DFT results

pristine RuAl (110) facet, Cl atom (bonded to Hf, and to Ru of the surface; one of 4 alike) of intact adsorbed HfCl4, surface coverage 1.00 nm⁻² by r2SCAN on r2SCAN+rVV10 geometries (remark: at best metastable, as a reacted form is lower) -> ground-state q_Bader(Cl) -0.61 e, QTAIM charge of Cl in the presence of the core hole, including the hole's charge -0.04 e, core-hole-induced increase in the adsorbate's Bader electron count (overestimates CT) 0.71
SiO2-covered Si(110), Si atom (bonded to 4 Si at 2.35 to 2.36 Å; 2.5 Å from the defect's centre; 8.4 Å into the Si from the interface) at interstitial H (charge -1; 8.2 Å into the Si from the interface) in a stack by PBEsol ΔSCF on HSE06 geometries (remark: atoms' shifts narrowly missed their lab check; one small model of the interface; the frozen core made Si's shifts 12% too large in test molecules) -> Si 2p core-level shift relative to the mean binding energy inside defect-free Si -0.32 eV, initial-state contribution to the Si 2p core-level shift relative to the mean line position inside the defect-free Si -0.32 eV, Si 2p final-state shift, referenced to the mean peak position in the interior of the pristine Si 0.00 eV
LaF3(0001) surface, reaction La* + 3 F* + N2H4(g) → La vacancy + LaF3(N2H4)(g) at a top La atom (originally bonded to 9 F), surface area of 1.33 nm² per cell by r2SCAN+rVV10 (remark: not checked against measurements) -> overall reaction energy per removed atom 5.21 eV
magnesium- and zirconium-codoped wurtzite AlN, with 4.17% and 4.17% of cation sites occupied, respectively, no applied stress, one quasirandom Al44Mg2Zr2N48 supercell, single-domain homogeneous reversal by way of the h-BN-type structure by r2SCAN+rVV10 -> mean anion travel with respect to the cation sublattice 1.161 angstrom, average dynamical charge per anion along the switching path -2.97 e
isolated neutral Ga–Mo atom pair, lowest-energy state found, zero impact parameter, as a function of c.m. collision energy by scalar-relativistic LDA (remark: not checked against measurements) -> classical turning point at 1000 eV 0.612 angstrom, classical turning point at 3000 eV 0.4364 angstrom
MeOH adsorbed on bare C54-TiSi2(001), adsorbed without dissociation, 0.64/nm² by r2SCAN+rVV10 (remark: not checked against measurements; the thin slab distorts; the surface is metastable, as it has a lower form) -> E_ads (negative for stable adsorption) -1.18 eV
aqueous complexation of [Cu(C2H7NO)(H2O)4]²⁺ by C2H7NO yielding [Cu(C2H7NO)2(H2O)2]²⁺ + 2 H2O, ligand, in any protonation state: ethanolamine by r2SCAN-D4/SMD//B3LYP-D4 with 12 explicit outer waters (remark: the same calculation in ωB97M-V/SMD missed its lab check; the method's mean absolute error on like measurements is 1.9 log units) -> log10 of the stability constant at 25 °C 6.1
gas-phase reaction CoCp(CO)2 + Si(NH2)4 → Co(NH2)(CO)2 + Si(NH2)3(cyclo[CHCHCHCHCH]), second reactant: a molecular model of an amino group; surface modeled: silicon nitride by PBE0-D3(BJ)//ωB97X-D3(BJ) (remark: not checked against measurements; the saddle lies below the separated products; another of the model's groups binds in the highest saddle, which may lie too low) -> Δ‡H at 298 K (singlet PES, referenced to separated reactants) 162.3 kJ/mol
V_O with added H near the a-HfO2/a-In2O3 interface, 5.4 Å from interface 1 on the amorphous HfO2 side by DFT (r2SCAN) (remark: one site in one model; a nearby site is lower; a lower state of another sort isn't counted; a lower structure may be missing; the passivant doesn't stay bonded at the defect; includes a wider rearrangement of the stack; not checked against measurements) -> reaction energy for defect passivation using H2 molecules as source or sink of atoms, Fermi level at the middle of the amorphous In2O3 band gap (exothermic negative) -2.80 eV
H_i close to the Si(001)–Si3N4 boundary, depth of 4.3 Å in amorphous Si3N4 from interface 2, 1 N neighbor(s) in charge state +1, 1 Si neighbor(s) in charge state -1 by hybrid DFT (HSE06) (remark: one site in one model) -> net spin moment, q = 0 1 μ_B, d(H–Si), shortest bond of the H atom, q = 0 1.793 angstrom, atomic charge of H in the intrinsic atomic orbital basis, charge state 0 0.04 e, Hirshfeld spin moment of the H atom carrying the most spin, charge state 0 0.27 μ_B
ZnInGaO4 in R3m, Na on Ga's site, in the growth that favours it most, with chemical potentials relative to the elements of -2.34 eV for Na and -3.76 eV for Ga by r2SCAN with HSE06 band edges + a polaron self-interaction correction (remark: not checked against measurements) -> E_f(q = -1, E_F = E_VBM) 4.49 eV, defect formation energy at mid-gap 2.97 eV
β-phase Ga2O3 (C2/m) at a doping level of 1.6×10²¹ cm⁻³ (Si substituting for 4.17% of the Ga atoms), charge-neutral periodic doping, site bonded to 4 oxygen atoms, cell fixed to the undoped r2SCAN lattice, dopant site symmetry m, no spin-orbit interaction by LAK on r2SCAN geometries (remark: the same calculation in HSE06 missed its lab check) -> Fermi level position with respect to the valence band edge (E_F − E_v) 4.552 eV, upward shift of the absorption onset energy 1.320 eV, optical (conductivity) effective mass of electrons 0.488 m₀, unscreened plasma frequency 2.12 eV
GaN in P63mc, wurtzite structure, under a constant hydrostatic pressure of 4 GPa, in tension along [0001], other stresses relaxed, stress and strain counted from the hydrostatic state by RPBE -> true stress in tension at 1% strain 3.21 GPa, true stress in tension at 2.5% strain 8.04 GPa, true stress in tension at 5% strain 15.7 GPa, true stress in tension at 7.5% strain 22.3 GPa, true stress in tension at 10% strain 27.6 GPa, true stress in tension at 12.5% strain 30.7 GPa
Si, Ru interstitial, charge +1, spin 1/2, about D2d symmetry, nucleus: Si with 4 Si at 2.35 to 2.38 Å and 1 Ru at 2.77 Å, 2.77 Å from the atom with the most spin, mean of 2 alike by PBEsol on HSE06 geometries -> spin-up minus spin-down electron count in the atom's Voronoi cell 0.027 electrons
gaseous WEtF5, name: ethylpentafluorotungsten by binary-encounter-Bethe (BEB) theory on Hartree-Fock orbitals with an ωB97M-V threshold (remark: not checked against measurements; Hartree-Fock's electronic state may differ from DFT's) -> ⟨σ_ion v⟩ for Maxwellian electrons at kT_e = 2 eV 6.4e-17 m³/s, ⟨σ_ion v⟩ for Maxwellian electrons at kT_e = 3 eV 7.5e-16 m³/s, ⟨σ_ion v⟩ for Maxwellian electrons at kT_e = 5 eV 7.2e-15 m³/s, ⟨σ_ion v⟩ for Maxwellian electrons at kT_e = 10 eV 5.5e-14 m³/s
the gas-phase dissociation Cu(nacnac)(PH3) → Cu(PH3) + nacnac, nacnac: N,N'-dimethyl-2,4-pentanediiminato by B2GP-PLYP-D3(BJ)//ωB97X-D3(BJ) (remark: not checked against measurements; spin-contaminated) -> D_0 4.57 eV